Relaxed structures from a DFT study of these cases:
- (cyclopentadienyl)tris(dimethylamido)hafnium adsorbed on a full inhibitor layer of trimethoxy(phenyl)silane (bound by SiPh(OMe)3 + H* → SiC8H11O2* + CH4O; 2.5 per nm²) on amorphous HfO2 with 6.7 OH per nm²
- the reaction [C8H11O2Si]* + HfCp(NMe2)3 → NMe2* + [C8H11O2Si]Hf(C5H5)(NMe2)2* (HfCp(NMe2)3 = (cyclopentadienyl)tris(dimethylamido)hafnium) at a full inhibitor layer of trimethoxy(phenyl)silane (bound by SiPh(OMe)3 + H* → SiC8H11O2* + CH4O; 2.5 per nm²) on amorphous HfO2 with 6.7 OH per nm²
- the reaction O-H* + HfCp(NMe2)3 → O-Hf(C5H5)(NMe2)2* + HNMe2 (HfCp(NMe2)3 = (cyclopentadienyl)tris(dimethylamido)hafnium) at a full inhibitor layer of trimethoxy(phenyl)silane (bound by SiPh(OMe)3 + H* → SiC8H11O2* + CH4O; 2.5 per nm²) on amorphous HfO2 with 6.7 OH per nm²
- (cyclopentadienyl)tris(dimethylamido)hafnium adsorbed on a full inhibitor layer of trimethoxy(phenyl)silane (bound by SiPh(OMe)3 + H* → SiC8H11O2* + CH4O; 2.5 per nm²), less one molecule per cell, on amorphous HfO2 with 6.7 OH per nm²
- the reaction O-H* + HfCp(NMe2)3 → O-Hf(C5H5)(NMe2)2* + HNMe2 (HfCp(NMe2)3 = (cyclopentadienyl)tris(dimethylamido)hafnium) at a full inhibitor layer of trimethoxy(phenyl)silane (bound by SiPh(OMe)3 + H* → SiC8H11O2* + CH4O; 2.5 per nm²), less one molecule per cell, on amorphous HfO2 with 6.7 OH per nm²
- the reaction O-[C8H11O2Si]* + HfCp(NMe2)3 → O-Hf(C5H5)(NMe2)2* + [C8H11O2Si]NMe2* (HfCp(NMe2)3 = (cyclopentadienyl)tris(dimethylamido)hafnium) at a full inhibitor layer of trimethoxy(phenyl)silane (bound by SiPh(OMe)3 + H* → SiC8H11O2* + CH4O; 2.5 per nm²), less one molecule per cell, on amorphous HfO2 with 6.7 OH per nm²

They can include metastable forms and reference structures, such as a clean host or a free molecule. Learned potentials proposed many of the starting structures, and made any amorphous part.

A slab (C16H34Hf28O67Si2), relaxed in r2SCAN+rVV10 with the first 49 atoms held:
147
Lattice="11.0452 0 0 -0.3012 10.8186 0 0 0 30" pbc="T T F"
H 3.936 6.808 6
O 4.147 7.473 6.655
H 0.503 1.544 7.021
H 2.618 3.776 7.005
O 1.034 0.885 7.479
O 1.971 3.436 7.627
H 6.892 8.544 7.691
O 1.544 9.102 7.87
O 9.528 8.735 8.066
Hf 3.057 7.979 8.209
H 4.377 10.627 8.22
O 2.018 6.307 8.3
O 4.565 9.685 8.312
O 6.901 8.257 8.61
Hf -0.088 9.996 8.559
O 10.165 4.413 8.75
Hf 2.333 1.742 8.914
O 4.261 1.958 8.916
Hf 1.026 4.792 8.981
H 6.879 6.044 8.958
O 9.872 0.572 9.287
O 6.962 5.309 9.578
O 7.571 2.533 9.751
Hf 8.725 8.243 9.782
O 1.72 0.124 9.932
Hf 5.617 9.168 10.042
O 1.548 3.061 10.13
Hf 8.717 4.309 10.109
O 3.958 7.954 10.117
Hf 5.618 2.347 10.356
O 9.403 6.454 10.389
O 10.53 9.066 10.431
O 5.564 0.263 10.567
Hf 8.797 1.012 10.78
O 7.66 9.826 10.836
O 0.983 5.385 10.872
O 5.046 4.194 10.951
O 6.887 7.56 10.973
O 9.74 2.813 11.216
Hf 6.206 5.764 11.69
O 1.466 8.172 11.661
Hf 0.733 10.249 11.7
Hf -0.152 6.857 11.828
Hf 0.517 3.438 11.92
O 7.726 4.499 11.956
O 4.279 2.079 12.061
O 6.846 1.814 12.203
Hf 3.387 7.977 12.179
O 5.192 9.052 12.168
O 9.977 0.183 12.263
O 1.007 1.499 12.357
O 4.186 6.133 12.355
Hf 5.164 0.302 12.629
O 10.288 5.044 12.606
O 2.786 10.186 12.561
Hf 7.386 8.694 12.748
Hf 4.033 3.942 12.813
O 9.415 8.121 12.772
O 2.063 4.028 13.155
O 6.81 6.88 13.492
O 6.693 10.467 13.479
Hf 7.493 3.173 13.587
O 5.805 4.332 13.582
O 0.457 9.927 13.733
O 0.373 6.89 13.923
Hf 10.794 1.081 14.001
O -0.051 3.165 14.222
O 8.862 1.758 14.26
O 2.992 8.118 14.25
O 4.451 0.114 14.529
Hf 10.216 5.165 14.591
Hf 10.14 8.625 14.724
O 3.866 2.793 14.778
O 8.287 4.695 14.837
H 5.732 4.981 14.842
O 7.972 8.806 14.831
Hf 2.254 10.095 14.753
O 6.54 1.934 15.039
Hf 7.894 0.174 15.123
O 1.57 1.238 15.1
Hf 1.882 3.348 15.111
O 3.207 5.238 15.151
Hf 1.887 6.832 15.38
Hf 7.397 6.768 15.45
O 9.622 10.552 15.401
O 9.461 6.883 15.607
O 0.755 5.039 15.83
O 5.804 5.44 15.77
Hf 4.848 1.486 15.946
O 0.983 8.654 15.874
O 6.487 0.003 16.646
O 6.267 8.013 16.615
H 6.031 9.858 16.798
O 3.116 10.765 16.754
Hf 4.207 4.974 16.894
O 2.716 3.414 17.13
H 5.564 7.629 17.15
H 6.249 3.327 17.23
O 2.903 6.652 17.226
O 5.306 3.133 17.301
H 9.07 4.232 17.298
H -0.011 10.271 17.546
O 7.802 5.814 17.715
H 9.874 5.776 17.674
H 2.969 7.416 17.829
H 2.203 3.19 17.915
C 9.046 5.12 17.936
H 9.239 0.579 18.186
H 7.924 8.832 18.215
C 0.316 0.256 18.276
Si 2.804 10.605 18.331
O 5.217 5.875 18.42
C 10.179 0.903 18.623
O 2.784 8.989 18.688
C 1.539 0.643 18.842
H 9.134 4.806 18.975
Si 6.704 6.073 18.976
O 4.3 0.494 19.204
C 8.043 8.438 19.229
H 5.299 9.662 19.153
H 6.356 0.442 19.3
H 9.009 7.926 19.296
C 10.196 1.956 19.532
O 6.963 7.577 19.556
C 5.2 10.654 19.602
H 5.728 3.323 19.694
C 1.539 1.707 19.756
H 9.272 2.452 19.813
H 8.042 9.267 19.939
C 2.508 8.571 20.027
C 0.358 2.364 20.091
H 2.476 2.016 20.21
H 3.024 7.626 20.199
H 1.433 8.435 20.162
C 6.451 3.625 20.446
C 7.065 4.882 20.362
H 5.203 10.539 20.69
H 0.374 3.184 20.801
H 2.867 9.303 20.757
H 8.451 6.211 21.336
C 7.983 5.232 21.363
H 6.255 1.792 21.542
C 6.75 2.753 21.488
C 8.295 4.357 22.396
C 7.677 3.113 22.459
H 9.009 4.649 23.157
H 7.913 2.43 23.266

A slab (C27H57Hf29N3O67Si2), relaxed in r2SCAN+rVV10 with the first 49 atoms held:
185
Lattice="11.0452 0 0 -0.3012 10.8186 0 0 0 32.5" pbc="T T F"
H 3.936 6.808 6
O 4.147 7.473 6.655
H 0.503 1.544 7.021
H 2.618 3.776 7.005
O 1.034 0.885 7.479
O 1.971 3.436 7.627
H 6.892 8.544 7.691
O 1.544 9.102 7.869
O 9.528 8.735 8.066
Hf 3.057 7.979 8.209
H 4.377 10.627 8.22
O 2.018 6.307 8.3
O 4.565 9.685 8.312
O 6.901 8.257 8.61
Hf -0.088 9.996 8.559
O 10.165 4.413 8.75
Hf 2.333 1.742 8.914
O 4.261 1.958 8.916
Hf 1.026 4.792 8.981
H 6.879 6.044 8.958
O 9.872 0.572 9.287
O 6.962 5.309 9.578
O 7.571 2.533 9.751
Hf 8.725 8.243 9.782
O 1.72 0.124 9.932
Hf 5.617 9.168 10.042
O 1.548 3.061 10.13
Hf 8.717 4.309 10.109
O 3.958 7.954 10.117
Hf 5.618 2.347 10.356
O 9.403 6.454 10.389
O 10.53 9.066 10.431
O 5.564 0.263 10.567
Hf 8.797 1.012 10.78
O 7.66 9.826 10.836
O 0.983 5.385 10.872
O 5.046 4.194 10.951
O 6.887 7.56 10.973
O 9.74 2.813 11.216
Hf 6.206 5.764 11.69
O 1.466 8.172 11.661
Hf 0.733 10.249 11.7
Hf -0.152 6.857 11.828
Hf 0.517 3.438 11.92
O 7.726 4.499 11.956
O 4.279 2.079 12.061
O 6.846 1.814 12.203
Hf 3.387 7.977 12.179
O 5.192 9.052 12.168
O 9.973 0.184 12.25
O 1.003 1.498 12.35
O 4.185 6.126 12.363
O 2.789 10.186 12.548
Hf 5.147 0.301 12.636
O 10.284 5.041 12.605
Hf 7.373 8.707 12.746
Hf 4.047 3.942 12.841
O 9.404 8.101 12.787
O 2.07 4.044 13.16
O 6.752 6.898 13.476
O 6.693 10.476 13.499
Hf 7.461 3.162 13.599
O 5.8 4.329 13.665
O 0.451 9.898 13.715
O 0.395 6.862 13.914
Hf 10.773 1.079 13.986
O -0.049 3.163 14.217
O 3.015 8.099 14.226
O 8.838 1.765 14.299
O 4.445 0.045 14.546
Hf 10.251 5.148 14.593
O 3.843 2.714 14.727
Hf 10.152 8.601 14.718
Hf 2.231 10.069 14.74
O 8.294 4.72 14.843
O 7.928 8.763 14.837
O 1.547 1.215 15.07
O 6.502 1.898 15.066
Hf 1.893 3.326 15.107
H 5.755 4.948 15.13
Hf 7.874 0.167 15.163
O 3.24 5.154 15.232
Hf 1.962 6.782 15.347
O 9.602 10.516 15.288
Hf 7.458 6.728 15.376
O 9.493 6.854 15.626
O 0.78 5.027 15.849
O 1 8.609 15.849
Hf 4.776 1.447 15.946
O 5.881 5.432 16.016
O 6.074 10.766 16.64
O 2.947 10.74 16.755
H 5.924 9.842 16.901
O 6.867 7.741 17.033
H 6.259 3.243 17.15
O 2.756 3.316 17.104
Hf 4.182 4.92 17.085
O 3.11 6.795 17.1
O 5.326 3.056 17.309
H 8.081 4.579 17.52
H 3.054 7.547 17.721
H 6.607 7.178 17.773
H 2.226 3.284 17.913
H 8.851 6.126 17.944
H 10.47 8.972 17.855
H 8.152 9.694 17.962
C 10.271 10.02 18.036
C 8.941 10.433 18.078
Si 2.105 10.476 18.126
C 0.587 0.106 18.169
C 8.936 0.965 18.203
H 7.898 1.284 18.215
C 9.97 1.885 18.343
C 8.339 5.247 18.346
C 0.241 1.451 18.353
H 9.767 2.936 18.49
H 0.74 7.566 18.489
O 2.336 8.888 18.545
H 1.007 2.179 18.564
H 1.612 5.272 18.815
H 9.024 4.734 19.024
O 4.206 5.222 19.048
O 7.131 5.641 19.01
H 4.6 10.295 19.021
H 5.082 1.233 19.196
H 5.182 7.47 19.162
C 1.348 8.112 19.218
O 3.124 0.559 19.302
H 8.519 7.961 19.408
C 4.515 0.361 19.539
H 7.209 3.029 19.706
C 1.353 4.704 19.699
H 2.854 3.005 19.755
H 0.703 8.745 19.828
H 1.842 7.395 19.868
H 6.263 8.502 20.136
C 2.033 3.544 20.216
C 5.406 7.819 20.168
C 0.172 4.86 20.445
H 10.518 5.68 20.356
C 8.848 7.922 20.451
H 9.938 7.936 20.477
H 4.55 8.383 20.531
H 4.682 0.236 20.612
Si 7.146 5.804 20.639
H 7.935 0.912 20.73
C 7.495 3.012 20.754
H 4.743 2.575 20.932
Hf 3.557 5.342 20.913
H 8.48 8.814 20.968
N 5.638 6.658 21.063
O 8.403 6.743 21.104
C 1.219 3.009 21.245
C 7.888 1.811 21.333
C 0.088 3.815 21.38
H 2.973 8.88 21.377
C 7.459 4.197 21.498
H 1.447 2.122 21.819
C 4.59 2.701 22.004
N 2.692 6.871 21.981
H 10.352 3.689 22.114
H 1.421 8.542 22.129
C 2.491 8.289 22.155
H 3.748 2.055 22.299
N 4.329 4.085 22.325
H 5.491 2.336 22.51
C 5.802 7.149 22.457
H 6.622 7.871 22.53
C 8.229 1.768 22.678
H 0.762 6.368 22.706
H 1.922 5.062 22.801
H 4.876 7.613 22.786
C 7.82 4.134 22.851
C 1.821 6.152 22.903
H 8.537 0.833 23.132
H 6.011 6.307 23.115
H 2.868 8.637 23.13
C 8.182 2.931 23.44
H 7.849 5.039 23.448
C 4.319 4.274 23.756
H 4.114 5.312 24.021
H 2.045 6.402 23.951
H 3.553 3.648 24.243
H 5.289 3.995 24.197
H 8.456 2.905 24.489
